At the r2SCAN+rVV10 level, a P4$_{2}$/mnm CoGa$_{3}$(111)/Fm$\bar{3}$m PtIn$_{2}$(111) stack shows a work per unit area to separate the interface into two free surfaces of 1.82 J/m^2, a minimum atom–atom distance between film and substrate of 2.55 Å and a ΔΦ (CoGa$_{3}$ relative to PtIn$_{2}$) of 0.387 eV. According to r2SCAN+rVV10, C2/m TaSb2(001) on R-3 CaPtF6(01-12) (remark: this method failed a lab check: work of separation) has a work per unit area to separate the interface into two free surfaces of 3.09 J/m^2. At the r2SCAN+rVV10 level, I41/amd Sn(100) on P4/mmm MnPt(101) shows a work per unit area to separate the interface into two free surfaces of 2.12 J/m^2, a minimum atom–atom distance between film and substrate of 2.69 Å and a ΔΦ (Sn relative to MnPt) of -1.01 eV. At the r2SCAN+rVV10 level, Pnma Cs2S(001) on Fm-3m NaCl(100) shows a work per unit area to separate the interface into two free surfaces of 0.263 J/m^2, a minimum atom–atom distance between film and substrate of 2.81 Å and an interface dipole potential step ΔV of -0.923 eV. At the r2SCAN+rVV10 level, Fm-3m NaBr(100) on Cmcm KCuO2(010) shows a work per unit area to separate the interface into two free surfaces of 0.191 J/m^2, a minimum atom–atom distance between film and substrate of 3.15 Å and an interface dipole potential step ΔV of 0.669 eV. According to r2SCAN+rVV10, an I4/mcm Mo$_{5}$Si$_{3}$(100)/R$\bar{3}$ NiTiO$_{3}$(10$\bar{1}$1) stack has a minimum atom–atom distance between film and substrate of 1.75 Å and an interface dipole potential step ΔV of 0.407 eV. At the r2SCAN+rVV10 level, an I4$_{1}$/amd YVO$_{4}$(100)/I$\bar{4}$2d AgAlTe$_{2}$(101) stack shows a work per unit area to separate the interface into two free surfaces of 0.437 J/m^2, a minimum atom–atom distance between film and substrate of 1.81 Å and an interface dipole potential step ΔV of -0.470 eV. At the r2SCAN+rVV10 level, a Fm$\bar{3}$m Au(111)/Pm$\bar{3}$m Ti$_{3}$AlC(100) stack, coincidence cell 3 shows a work per unit area to separate the interface into two free surfaces of 3.13 J/m^2, a minimum atom–atom distance between film and substrate of 2.52 Å and a ΔΦ (Au relative to Ti$_{3}$AlC) of 1.48 eV.